Relaxed structures from a DFT study of these cases:
- bis(ethylcyclopentadienyl)ruthenium adsorbed on a full inhibitor layer of butanethiol (bound by BuSH → C4H9S* + H*; 2.5 per nm²) on bare TiC(100)
- the reaction Ru(EtCp)2 → C14H17Ru* + H* (by C-H scission; Ru(EtCp)2 = bis(ethylcyclopentadienyl)ruthenium) at a full inhibitor layer of butanethiol (bound by BuSH → C4H9S* + H*; 2.5 per nm²) on bare TiC(100)
- the reaction [C4H9S]* + Ru(EtCp)2 → EtCp* + [C4H9S]Ru(EtCp) (Ru(EtCp)2 = bis(ethylcyclopentadienyl)ruthenium) at a full inhibitor layer of butanethiol (bound by BuSH → C4H9S* + H*; 2.5 per nm²) on bare TiC(100)
- bis(ethylcyclopentadienyl)ruthenium adsorbed on a full inhibitor layer of butanethiol (bound by BuSH → C4H9S* + H*; 2.5 per nm²), less one molecule per cell, on bare TiC(100)
- the reaction Ru(EtCp)2 → C14H17Ru* + H* (by C-H scission; Ru(EtCp)2 = bis(ethylcyclopentadienyl)ruthenium) at a full inhibitor layer of butanethiol (bound by BuSH → C4H9S* + H*; 2.5 per nm²), less one molecule per cell, on bare TiC(100)
- the reaction [C4H9S]* + Ru(EtCp)2 → EtCp* + [C4H9S]Ru(EtCp) (Ru(EtCp)2 = bis(ethylcyclopentadienyl)ruthenium) at a full inhibitor layer of butanethiol (bound by BuSH → C4H9S* + H*; 2.5 per nm²), less one molecule per cell, on bare TiC(100)

They can include metastable forms and reference structures, such as a clean host or a free molecule. Learned potentials proposed many of the starting structures, and made any amorphous part.

A slab (C78H48RuS3Ti52), relaxed in r2SCAN+rVV10 with the first 52 atoms held:
182
Lattice="11.0156 0 0 0 11.0156 0 0 0 30" pbc="T T F"
C 0 0 6
Ti 2.118 0.424 6
C 4.237 0.847 6
Ti 6.355 1.271 6
C 8.473 1.695 6
Ti 10.592 2.118 6
C 1.695 2.542 6
Ti 3.813 2.966 6
C 5.931 3.389 6
Ti 8.05 3.813 6
C 10.168 4.237 6
Ti 1.271 4.66 6
C 3.389 5.084 6
Ti 5.508 5.508 6
C 7.626 5.931 6
Ti 9.745 6.355 6
C 0.847 6.779 6
Ti 2.966 7.203 6
C 5.084 7.626 6
Ti 7.203 8.05 6
C 9.321 8.473 6
Ti 0.424 8.897 6
C 2.542 9.321 6
Ti 4.66 9.745 6
C 6.779 10.168 6
Ti 8.897 10.592 6
Ti 0 0 8.16
C 2.118 0.424 8.16
Ti 4.237 0.847 8.16
C 6.355 1.271 8.16
Ti 8.473 1.695 8.16
C 10.592 2.118 8.16
Ti 1.695 2.542 8.16
C 3.813 2.966 8.16
Ti 5.931 3.389 8.16
C 8.05 3.813 8.16
Ti 10.168 4.237 8.16
C 1.271 4.66 8.16
Ti 3.389 5.084 8.16
C 5.508 5.508 8.16
Ti 7.626 5.931 8.16
C 9.745 6.355 8.16
Ti 0.847 6.779 8.16
C 2.966 7.203 8.16
Ti 5.084 7.626 8.16
C 7.203 8.05 8.16
Ti 9.321 8.473 8.16
C 0.424 8.897 8.16
Ti 2.542 9.321 8.16
C 4.66 9.745 8.16
Ti 6.779 10.168 8.16
C 8.897 10.592 8.16
C 0.001 0.004 10.324
Ti 2.108 0.442 10.27
C 4.241 0.852 10.325
Ti 6.345 1.258 10.283
C 8.47 1.69 10.328
Ti 10.595 2.123 10.267
C 1.691 2.541 10.312
Ti 3.807 2.961 10.273
C 5.931 3.386 10.332
Ti 8.059 3.807 10.286
C 10.166 4.242 10.333
Ti 1.264 4.65 10.287
C 3.396 5.087 10.334
Ti 5.51 5.499 10.274
C 7.636 5.926 10.332
Ti 9.734 6.361 10.282
Ti 2.965 7.178 10.286
C 5.081 7.618 10.339
Ti 7.217 8.045 10.282
C 9.332 8.471 10.334
Ti 0.415 8.904 10.285
C 2.542 9.318 10.341
Ti 4.663 9.759 10.286
C 6.775 10.177 10.333
Ti 8.904 10.604 10.274
C 0.844 6.784 10.354
Ti 5.148 7.638 12.342
Ti 2.528 9.385 12.335
Ti 11.009 0.053 12.373
Ti 4.17 0.899 12.397
Ti 8.524 1.706 12.371
Ti 1.684 2.543 12.375
Ti 5.938 3.383 12.35
Ti 10.18 4.18 12.389
Ti 3.373 5.002 12.395
Ti 7.626 5.88 12.385
Ti 0.852 6.736 12.382
Ti 9.292 8.543 12.396
Ti 6.846 10.14 12.377
C 2.118 0.439 12.498
C 10.592 2.117 12.524
C 3.798 2.967 12.504
C 8.055 3.79 12.501
C 1.266 4.63 12.486
C 7.189 8.073 12.47
C 4.665 9.738 12.527
C 8.909 10.597 12.501
C 6.373 1.285 12.606
C 5.517 5.484 12.568
C 2.973 7.21 12.634
C 0.422 8.916 12.578
C 9.756 6.332 12.66
H 5.821 5.579 13.646
H 0.677 9.145 13.65
H 4.395 9.642 13.608
S 9.043 6.873 14.225
S 5.849 0.849 14.263
S 2.593 6.559 14.265
H 5.371 7.802 14.646
H 5.327 3.068 14.982
H 0.071 4.526 14.989
H 9.878 10.471 14.996
H 2.547 10.948 15.031
H 7.084 2.746 15.092
H 3.039 8.717 15.241
C 6.09 2.345 15.307
H 2.066 2.502 15.538
H 0.061 6.905 15.469
C 3.363 7.701 15.489
H 9.421 4.336 15.558
C 10.139 6.357 15.592
C 4.872 7.611 15.611
C 10.362 4.866 15.744
H 7.375 8.82 15.657
H 9.428 1.942 15.887
H 5.164 6.594 15.9
C 2.483 0.355 16.024
C 9.904 10.781 16.032
C 2.217 1.733 16.285
H 5.092 9.633 16.297
H 2.885 7.428 16.435
C 9.629 1.081 16.51
H 7.038 4.639 16.51
H 9.611 6.758 16.466
C 5.433 8.635 16.595
C 6.953 8.621 16.646
C 5.898 2.004 16.776
H 1.951 4.994 16.792
H 4.997 1.394 16.893
H 7.326 7.647 16.98
H 6.749 1.404 17.119
C 10.875 4.528 17.145
H 10.373 8.89 17.135
Ru 0.625 0.506 17.152
H 0.004 3.447 17.218
C 10.142 9.945 17.164
H 4.844 3.79 17.341
H 7.335 9.384 17.326
C 2.63 10.706 17.282
H 2.836 9.658 17.434
C 6.955 4.21 17.513
C 1.158 5.244 17.504
H 1.034 6.33 17.496
C 5.763 3.266 17.63
H 5.015 8.449 17.592
C 2.208 1.914 17.702
H 7.89 3.682 17.72
C 9.686 1.051 17.94
H 10.102 4.795 17.876
H 2.042 2.844 18.219
H 6.876 5.041 18.218
C 2.466 0.653 18.329
C 10.005 10.73 18.355
H 1.5 4.969 18.504
H 9.518 1.887 18.604
H 5.63 2.966 18.674
H 8.412 8.803 19.553
C 2.623 0.395 19.795
H 10.824 9.436 19.825
C 10.054 10.211 19.754
H 3.692 0.296 20.023
H 2.173 10.443 20.035
H 7.922 10.393 20.134
C 8.706 9.635 20.196
H 0.975 1.654 20.416
H 10.354 11.013 20.434
H 2.553 2.43 20.549
C 2.022 1.484 20.675
H 8.75 9.273 21.225
H 2.078 1.212 21.73

A slab (C78H48RuS3Ti52), relaxed in r2SCAN+rVV10 with the first 52 atoms held:
182
Lattice="11.0156 0 0 0 11.0156 0 0 0 30" pbc="T T F"
C 0 0 6
Ti 2.118 0.424 6
C 4.237 0.847 6
Ti 6.355 1.271 6
C 8.473 1.695 6
Ti 10.592 2.118 6
C 1.695 2.542 6
Ti 3.813 2.966 6
C 5.931 3.389 6
Ti 8.05 3.813 6
C 10.168 4.237 6
Ti 1.271 4.66 6
C 3.389 5.084 6
Ti 5.508 5.508 6
C 7.626 5.931 6
Ti 9.745 6.355 6
C 0.847 6.779 6
Ti 2.966 7.203 6
C 5.084 7.626 6
Ti 7.203 8.05 6
C 9.321 8.473 6
Ti 0.424 8.897 6
C 2.542 9.321 6
Ti 4.66 9.745 6
C 6.779 10.168 6
Ti 8.897 10.592 6
Ti 0 0 8.16
C 2.118 0.424 8.16
Ti 4.237 0.847 8.16
C 6.355 1.271 8.16
Ti 8.473 1.695 8.16
C 10.592 2.118 8.16
Ti 1.695 2.542 8.16
C 3.813 2.966 8.16
Ti 5.931 3.389 8.16
C 8.05 3.813 8.16
Ti 10.168 4.237 8.16
C 1.271 4.66 8.16
Ti 3.389 5.084 8.16
C 5.508 5.508 8.16
Ti 7.626 5.931 8.16
C 9.745 6.355 8.16
Ti 0.847 6.779 8.16
C 2.966 7.203 8.16
Ti 5.084 7.626 8.16
C 7.203 8.05 8.16
Ti 9.321 8.473 8.16
C 0.424 8.897 8.16
Ti 2.542 9.321 8.16
C 4.66 9.745 8.16
Ti 6.779 10.168 8.16
C 8.897 10.592 8.16
C 0.001 0.002 10.323
Ti 2.109 0.441 10.269
C 4.241 0.853 10.325
Ti 6.346 1.258 10.284
C 8.47 1.688 10.325
Ti 10.596 2.12 10.263
C 1.691 2.541 10.312
Ti 3.808 2.963 10.275
C 5.932 3.389 10.333
Ti 8.055 3.807 10.284
C 10.167 4.238 10.325
Ti 1.268 4.65 10.284
C 3.396 5.088 10.337
Ti 5.511 5.504 10.274
C 7.635 5.926 10.328
Ti 9.731 6.355 10.284
Ti 2.963 7.179 10.288
C 5.082 7.62 10.343
Ti 7.215 8.044 10.283
C 9.33 8.471 10.341
Ti 0.415 8.903 10.286
C 2.542 9.318 10.341
Ti 4.663 9.762 10.288
C 6.776 10.176 10.336
Ti 8.902 10.602 10.276
C 0.846 6.783 10.352
Ti 5.148 7.636 12.347
Ti 2.53 9.384 12.334
Ti 11.01 0.05 12.369
Ti 4.171 0.902 12.396
Ti 8.525 1.706 12.366
Ti 1.682 2.544 12.376
Ti 5.94 3.385 12.353
Ti 10.179 4.175 12.369
Ti 3.374 5.003 12.399
Ti 7.629 5.883 12.391
Ti 0.852 6.734 12.381
Ti 9.295 8.531 12.396
Ti 6.851 10.138 12.385
C 2.119 0.437 12.5
C 10.594 2.114 12.513
C 3.8 2.966 12.501
C 8.06 3.788 12.499
C 1.264 4.63 12.496
C 7.203 8.069 12.49
C 4.672 9.729 12.524
C 8.913 10.594 12.503
C 6.374 1.286 12.603
C 5.517 5.477 12.579
C 9.751 6.329 12.614
C 2.979 7.21 12.631
C 0.425 8.911 12.57
H 5.811 5.737 13.634
H 4.331 9.764 13.589
H 0.608 9.145 13.655
S 5.861 0.835 14.257
S 2.561 6.605 14.271
S 9.092 6.667 14.254
H 5.269 7.92 14.656
H 9.615 0.263 14.925
H 2.397 0.36 15.009
H 5.449 3.074 15.009
H 9.974 4.578 15.098
H 7.178 2.645 15.158
H 2.921 8.825 15.171
C 6.157 2.298 15.333
H 0.106 5.92 15.295
C 10.077 5.624 15.41
C 3.257 7.824 15.469
H 1.916 2.935 15.556
C 4.764 7.761 15.623
H 7.255 8.958 15.633
C 9.68 0.384 15.998
C 2.329 0.778 16.003
H 5.062 6.76 15.956
H 4.961 9.812 16.224
C 2.066 2.152 16.288
H 9.204 2.549 16.293
H 2.759 7.584 16.413
C 5.305 8.83 16.568
C 6.824 8.817 16.629
C 9.444 1.589 16.726
H 10.182 9.338 16.697
C 5.912 1.933 16.785
C 9.563 5.827 16.826
H 4.888 1.561 16.903
H 8.545 5.431 16.902
C 9.969 10.37 16.941
H 9.492 6.904 17.03
H 7.193 7.863 17.016
Ru 0.465 0.913 17.143
H 6.592 1.123 17.075
H 1.425 5.589 17.071
C 2.474 0.094 17.249
H 7.205 9.614 17.269
H 5.497 3.963 17.363
H 2.686 10.059 17.38
H 7.166 3.472 17.61
H 4.879 8.684 17.568
C 2.052 2.31 17.708
C 6.128 3.133 17.702
H 10.56 4.108 17.684
C 10.46 5.181 17.884
C 0.829 5.818 17.958
H 0.752 6.907 18.039
C 9.571 1.294 18.12
H 1.884 3.236 18.236
C 2.305 1.036 18.314
C 9.906 10.922 18.262
H 1.385 5.461 18.828
H 9.434 1.993 18.934
H 9.965 5.274 18.856
C 5.814 2.808 19.155
H 8.477 8.721 19.207
H 4.764 2.529 19.266
H 10.868 9.425 19.416
H 6.421 1.968 19.505
C 10.068 10.162 19.538
C 2.44 0.737 19.775
H 6.009 3.659 19.81
H 3.506 0.67 20.027
C 8.782 9.449 19.961
H 2.023 10.76 19.969
H 7.962 10.161 20.082
H 10.392 10.845 20.329
H 0.723 1.894 20.402
H 2.258 2.743 20.586
C 1.773 1.769 20.675
H 8.918 8.922 20.908
H 1.826 1.468 21.723

A slab (C64H30S3Ti52), relaxed in r2SCAN+rVV10 with the first 52 atoms held:
149
Lattice="11.0156 0 0 0 11.0156 0 0 0 25" pbc="T T F"
C 0 0 6
Ti 2.118 0.424 6
C 4.237 0.847 6
Ti 6.355 1.271 6
C 8.473 1.695 6
Ti 10.592 2.118 6
C 1.695 2.542 6
Ti 3.813 2.966 6
C 5.931 3.389 6
Ti 8.05 3.813 6
C 10.168 4.237 6
Ti 1.271 4.66 6
C 3.389 5.084 6
Ti 5.508 5.508 6
C 7.626 5.931 6
Ti 9.745 6.355 6
C 0.847 6.779 6
Ti 2.966 7.203 6
C 5.084 7.626 6
Ti 7.203 8.05 6
C 9.321 8.473 6
Ti 0.424 8.897 6
C 2.542 9.321 6
Ti 4.66 9.745 6
C 6.779 10.168 6
Ti 8.897 10.592 6
Ti 0 0 8.16
C 2.118 0.424 8.16
Ti 4.237 0.847 8.16
C 6.355 1.271 8.16
Ti 8.473 1.695 8.16
C 10.592 2.118 8.16
Ti 1.695 2.542 8.16
C 3.813 2.966 8.16
Ti 5.931 3.389 8.16
C 8.05 3.813 8.16
Ti 10.168 4.237 8.16
C 1.271 4.66 8.16
Ti 3.389 5.084 8.16
C 5.508 5.508 8.16
Ti 7.626 5.931 8.16
C 9.745 6.355 8.16
Ti 0.847 6.779 8.16
C 2.966 7.203 8.16
Ti 5.084 7.626 8.16
C 7.203 8.05 8.16
Ti 9.321 8.473 8.16
C 0.424 8.897 8.16
Ti 2.542 9.321 8.16
C 4.66 9.745 8.16
Ti 6.779 10.168 8.16
C 8.897 10.592 8.16
C 0.001 0.002 10.323
Ti 2.104 0.441 10.27
C 4.239 0.853 10.336
Ti 6.36 1.25 10.28
C 8.47 1.69 10.318
Ti 10.595 2.122 10.264
C 1.69 2.545 10.316
Ti 3.806 2.967 10.278
C 5.931 3.385 10.341
Ti 8.053 3.809 10.283
C 10.165 4.239 10.325
Ti 1.268 4.647 10.28
C 3.396 5.089 10.335
Ti 5.509 5.497 10.28
C 7.634 5.928 10.334
Ti 9.729 6.358 10.282
C 0.844 6.781 10.346
Ti 2.978 7.18 10.288
C 5.084 7.623 10.341
Ti 7.213 8.048 10.284
C 9.329 8.473 10.337
Ti 0.415 8.905 10.283
C 2.541 9.32 10.343
Ti 4.665 9.762 10.285
C 6.773 10.179 10.326
Ti 8.9 10.602 10.276
Ti 0.846 6.734 12.343
Ti 5.147 7.643 12.35
Ti 2.523 9.388 12.338
Ti 11.004 0.053 12.372
Ti 4.163 0.903 12.372
Ti 8.522 1.711 12.357
Ti 1.679 2.546 12.383
Ti 5.931 3.389 12.364
Ti 10.175 4.181 12.368
Ti 3.36 5.017 12.415
Ti 7.631 5.892 12.395
Ti 9.293 8.54 12.397
Ti 6.839 10.138 12.404
C 2.111 0.447 12.508
C 10.587 2.122 12.518
C 3.797 2.967 12.501
C 8.051 3.795 12.498
C 1.255 4.647 12.503
C 7.195 8.074 12.482
C 8.917 10.595 12.501
C 6.362 1.294 12.617
C 5.512 5.509 12.576
C 9.748 6.335 12.615
C 2.953 7.22 12.611
C 0.423 8.918 12.562
C 4.66 9.737 12.551
H 5.861 5.264 13.62
H 4.273 9.946 13.585
H 0.658 8.893 13.659
S 6.273 0.661 14.286
S 2.913 6.637 14.298
S 9.127 6.769 14.259
H 8.609 1.262 14.643
H 5.236 7.402 14.674
H 0.175 5.717 14.95
H 9.405 3.948 15.132
C 4.285 7.471 15.225
C 7.7 1.311 15.257
H 4.02 8.524 15.329
H 7.499 2.349 15.523
C 10.242 5.9 15.459
C 9.642 4.604 15.98
H 7.97 10.391 16.124
H 7.605 5.252 16.245
H 10.416 6.624 16.258
H 4.691 5.738 16.415
C 7.915 0.416 16.465
H 10.042 0.704 16.514
H 10.418 4.09 16.562
C 4.47 6.798 16.573
C 8.397 4.79 16.845
H 6.531 7.365 16.828
H 5.32 9.542 16.854
H 7.054 0.484 17.139
H 8.023 3.803 17.133
H 3.529 6.844 17.133
C 9.199 0.764 17.213
C 5.591 7.447 17.387
H 9.158 1.804 17.554
C 5.333 8.906 17.741
H 8.871 6.654 17.877
C 8.648 5.61 18.106
H 9.491 9.812 18.069
H 5.727 6.868 18.305
H 4.374 9.022 18.253
H 6.114 9.29 18.401
C 9.437 10.854 18.397
H 9.492 5.207 18.672
H 7.775 5.604 18.759
H 10.368 0.075 18.913
H 8.623 10.929 19.123

A slab (C78H48RuS3Ti52), relaxed in r2SCAN+rVV10 with the first 52 atoms held:
182
Lattice="11.0156 0 0 0 11.0156 0 0 0 30" pbc="T T F"
C 0 0 6
Ti 2.118 0.424 6
C 4.237 0.847 6
Ti 6.355 1.271 6
C 8.473 1.695 6
Ti 10.592 2.118 6
C 1.695 2.542 6
Ti 3.813 2.966 6
C 5.931 3.389 6
Ti 8.05 3.813 6
C 10.168 4.237 6
Ti 1.271 4.66 6
C 3.389 5.084 6
Ti 5.508 5.508 6
C 7.626 5.931 6
Ti 9.745 6.355 6
C 0.847 6.779 6
Ti 2.966 7.203 6
C 5.084 7.626 6
Ti 7.203 8.05 6
C 9.321 8.473 6
Ti 0.424 8.897 6
C 2.542 9.321 6
Ti 4.66 9.745 6
C 6.779 10.168 6
Ti 8.897 10.592 6
Ti 0 0 8.16
C 2.118 0.424 8.16
Ti 4.237 0.847 8.16
C 6.355 1.271 8.16
Ti 8.473 1.695 8.16
C 10.592 2.118 8.16
Ti 1.695 2.542 8.16
C 3.813 2.966 8.16
Ti 5.931 3.389 8.16
C 8.05 3.813 8.16
Ti 10.168 4.237 8.16
C 1.271 4.66 8.16
Ti 3.389 5.084 8.16
C 5.508 5.508 8.16
Ti 7.626 5.931 8.16
C 9.745 6.355 8.16
Ti 0.847 6.779 8.16
C 2.966 7.203 8.16
Ti 5.084 7.626 8.16
C 7.203 8.05 8.16
Ti 9.321 8.473 8.16
C 0.424 8.897 8.16
Ti 2.542 9.321 8.16
C 4.66 9.745 8.16
Ti 6.779 10.168 8.16
C 8.897 10.592 8.16
C 0 -0.001 10.329
Ti 2.101 0.425 10.299
Ti 6.352 1.272 10.263
C 8.464 1.691 10.321
Ti 10.591 2.122 10.262
C 1.692 2.537 10.321
Ti 3.812 2.964 10.275
C 5.933 3.392 10.321
Ti 8.054 3.811 10.274
C 10.164 4.242 10.311
Ti 1.269 4.661 10.271
C 3.399 5.095 10.328
Ti 5.507 5.506 10.27
C 7.636 5.931 10.323
Ti 9.73 6.353 10.27
Ti 2.969 7.179 10.268
C 5.08 7.624 10.345
Ti 7.214 8.041 10.271
C 9.322 8.469 10.334
Ti 0.418 8.901 10.305
Ti 4.666 9.757 10.298
C 6.779 10.179 10.329
Ti 8.902 10.605 10.267
C 4.239 0.851 10.353
C 0.848 6.778 10.353
C 2.546 9.312 10.372
Ti 5.952 3.398 12.339
Ti 10.171 4.186 12.346
Ti 5.149 7.642 12.347
Ti 6.851 10.141 12.35
Ti 10.947 0.039 12.379
Ti 4.235 0.926 12.406
Ti 8.515 1.722 12.361
Ti 1.671 2.609 12.355
Ti 3.382 5.005 12.394
Ti 7.63 5.889 12.381
Ti 0.846 6.729 12.368
Ti 9.284 8.526 12.368
Ti 2.527 9.323 12.387
C 10.57 2.144 12.486
C 3.8 2.979 12.492
C 8.053 3.802 12.48
C 1.253 4.641 12.467
C 7.198 8.073 12.483
C 0.402 8.904 12.549
C 4.665 9.749 12.536
C 8.903 10.603 12.499
C 5.52 5.48 12.564
C 9.753 6.341 12.631
C 2.122 0.482 12.682
C 6.383 1.289 12.656
C 2.971 7.218 12.754
H 5.826 5.78 13.602
H 0.238 8.67 13.634
H 5.039 9.592 13.579
C 1.764 0.114 14.005
S 5.818 1.011 14.339
S 2.656 6.382 14.324
S 9.097 6.6 14.284
H 5.487 3.407 14.626
H 5.287 7.854 14.633
H 0.142 1.553 14.698
H 3.258 9.554 14.737
C 0.722 0.666 14.91
C 2.343 10.104 14.925
H 9.678 4.389 15.028
H 8.051 2.635 15.065
H 0.028 5.51 15.248
C 5.914 2.613 15.253
C 9.966 5.385 15.382
H 2.988 1.344 15.544
H 7.174 9.153 15.466
C 5.075 7.416 15.617
H 5.706 6.523 15.686
C 7.296 2.945 15.796
C 3.607 7.074 15.764
H 7.39 4.035 15.853
C 1.334 9.695 15.86
H 9.419 9.86 15.934
C 0.312 10.691 15.853
H 5.176 2.488 16.049
H 3.062 7.948 16.113
H 9.452 0.549 16.269
H 3.466 6.286 16.51
H 1.323 8.792 16.452
C 6.946 8.879 16.5
H 4.848 9.344 16.51
C 9.974 10.63 16.485
Ru 2.212 0.484 16.629
C 5.493 8.466 16.643
C 9.512 5.611 16.819
H 8.421 5.717 16.832
H 10.061 7.685 16.803
H 7.626 8.07 16.778
H 1.184 6.337 16.966
H 7.316 1.27 17.149
H 7.169 9.743 17.13
C 7.584 2.334 17.166
H 8.662 2.367 17.352
H 3.391 3.019 17.379
H 9.736 4.713 17.408
H 4.962 0.784 17.497
C 10.151 6.831 17.481
H 5.296 8.089 17.655
C 3.13 2.068 17.819
C 0.597 6.608 17.847
C 3.954 0.889 17.869
H 0.835 3.528 17.87
C 9.925 10.331 17.978
H 5.785 3.082 18.147
H 10.591 9.508 18.245
C 6.865 3.048 18.304
H 1.048 7.504 18.282
H 8.917 10.052 18.287
C 1.878 1.779 18.437
H 7.217 4.079 18.39
H 9.584 7.092 18.381
H 10.819 2.253 18.484
C 3.204 10.895 18.537
H 10.222 0.189 18.558
C 0.763 2.753 18.639
H 0.698 5.804 18.578
H 3.545 9.89 18.738
C 1.95 0.434 18.913
H 7.037 2.553 19.262
H 1.167 10.926 19.439
C 0.791 3.385 20.032
H 1.724 3.928 20.196
H 10.977 4.083 20.162
H 0.711 2.619 20.806

A slab (C78H48RuS3Ti52), relaxed in r2SCAN+rVV10 with the first 52 atoms held:
182
Lattice="11.0156 0 0 0 11.0156 0 0 0 30" pbc="T T F"
C 0 0 6
Ti 2.118 0.424 6
C 4.237 0.847 6
Ti 6.355 1.271 6
C 8.473 1.695 6
Ti 10.592 2.118 6
C 1.695 2.542 6
Ti 3.813 2.966 6
C 5.931 3.389 6
Ti 8.05 3.813 6
C 10.168 4.237 6
Ti 1.271 4.66 6
C 3.389 5.084 6
Ti 5.508 5.508 6
C 7.626 5.931 6
Ti 9.745 6.355 6
C 0.847 6.779 6
Ti 2.966 7.203 6
C 5.084 7.626 6
Ti 7.203 8.05 6
C 9.321 8.473 6
Ti 0.424 8.897 6
C 2.542 9.321 6
Ti 4.66 9.745 6
C 6.779 10.168 6
Ti 8.897 10.592 6
Ti 0 0 8.16
C 2.118 0.424 8.16
Ti 4.237 0.847 8.16
C 6.355 1.271 8.16
Ti 8.473 1.695 8.16
C 10.592 2.118 8.16
Ti 1.695 2.542 8.16
C 3.813 2.966 8.16
Ti 5.931 3.389 8.16
C 8.05 3.813 8.16
Ti 10.168 4.237 8.16
C 1.271 4.66 8.16
Ti 3.389 5.084 8.16
C 5.508 5.508 8.16
Ti 7.626 5.931 8.16
C 9.745 6.355 8.16
Ti 0.847 6.779 8.16
C 2.966 7.203 8.16
Ti 5.084 7.626 8.16
C 7.203 8.05 8.16
Ti 9.321 8.473 8.16
C 0.424 8.897 8.16
Ti 2.542 9.321 8.16
C 4.66 9.745 8.16
Ti 6.779 10.168 8.16
C 8.897 10.592 8.16
C 0.003 0.003 10.33
Ti 2.095 0.424 10.267
Ti 6.381 1.264 10.273
C 8.465 1.695 10.315
Ti 10.593 2.121 10.268
C 1.693 2.538 10.33
Ti 3.808 2.97 10.278
C 5.935 3.388 10.329
Ti 8.055 3.814 10.274
C 10.166 4.242 10.311
Ti 1.271 4.658 10.27
C 3.397 5.092 10.334
Ti 5.506 5.502 10.279
C 7.637 5.933 10.325
Ti 9.729 6.344 10.264
C 0.845 6.772 10.35
Ti 2.98 7.183 10.281
C 5.082 7.63 10.342
Ti 7.206 8.042 10.27
C 9.319 8.47 10.327
Ti 0.416 8.904 10.299
Ti 4.665 9.759 10.29
C 6.774 10.178 10.329
Ti 8.894 10.609 10.271
C 4.229 0.85 10.357
C 2.542 9.317 10.366
Ti 5.944 3.405 12.341
Ti 10.173 4.188 12.348
Ti 0.843 6.731 12.348
Ti 9.275 8.526 12.342
Ti 10.934 0.038 12.385
Ti 4.229 0.916 12.359
Ti 8.512 1.747 12.385
Ti 1.674 2.605 12.373
Ti 3.368 5.025 12.413
Ti 7.632 5.912 12.389
Ti 5.141 7.642 12.356
Ti 2.516 9.329 12.382
Ti 6.824 10.121 12.376
C 10.571 2.149 12.488
C 3.805 2.974 12.492
C 8.045 3.81 12.478
C 1.262 4.653 12.513
C 5.522 5.511 12.55
C 7.2 8.071 12.486
C 0.397 8.902 12.526
C 8.91 10.591 12.484
C 6.34 1.289 12.623
C 9.753 6.351 12.631
C 4.66 9.736 12.587
C 2.95 7.23 12.667
C 2.136 0.503 12.801
H 5.874 5.248 13.588
H 0.179 8.607 13.59
H 4.893 10.14 13.608
C 1.707 0.006 14.054
S 7.023 0.913 14.249
S 9.188 6.329 14.336
S 3.107 6.607 14.34
H 5.524 7.326 14.539
H 10.658 4.402 14.644
H 3.266 9.501 14.72
H 10.945 1.252 14.758
C 0.563 0.391 14.93
C 2.311 9.968 14.912
H 8.952 4.033 15.012
H 5.962 2.883 15.179
C 9.752 4.759 15.158
C 4.637 7.263 15.189
H 4.922 1.453 15.342
C 5.947 1.82 15.448
H 1.582 4.221 15.457
H 4.421 8.27 15.551
H 9.128 10.077 15.573
C 1.297 9.395 15.743
C 0.192 10.302 15.762
H 2.732 1.243 15.858
H 5.215 5.347 15.986
H 0.682 6.376 16.246
H 1.359 8.444 16.252
H 8.562 1.949 16.435
C 4.995 6.357 16.355
C 9.861 10.115 16.39
C 1.517 4.41 16.531
H 7.052 6.97 16.456
C 10.076 5.007 16.625
H 9.866 7.97 16.629
Ru 1.949 0.157 16.741
C 6.478 1.599 16.855
H 7.681 3.369 16.942
H 2.519 4.699 16.855
C 0.489 5.488 16.859
H 6.587 0.521 17.033
H 1.262 3.465 17.014
H 9.349 5.713 17.046
H 4.13 6.26 17.023
H 9.612 11.01 16.97
C 7.801 2.298 17.139
C 6.191 6.903 17.131
H 9.934 4.064 17.165
C 9.73 8.862 17.243
H 5.972 7.932 17.446
H 5.727 1.956 17.569
H 8.736 8.804 17.692
H 0.591 5.8 17.905
H 3.368 2.352 18.016
H 3.406 8.361 18.026
H 10.468 8.832 18.047
H 6.776 5.031 18.056
H 4.544 10.926 18.066
C 3.509 0.127 18.277
C 2.889 1.418 18.267
C 6.538 6.057 18.348
C 1.521 1.266 18.632
C 8.264 2.08 18.573
H 0.796 2.058 18.738
H 1.806 8.18 18.72
C 2.517 10.183 18.652
H 8.401 1.015 18.781
H 9.211 2.584 18.775
C 2.752 8.717 18.829
H 7.402 6.457 18.882
C 1.301 10.896 18.885
H 5.7 6.015 19.049
H 0.359 10.457 19.178
H 7.527 2.461 19.286
C 3.382 8.389 20.184
H 3.529 7.313 20.293
H 4.352 8.878 20.29
H 2.745 8.73 21.003
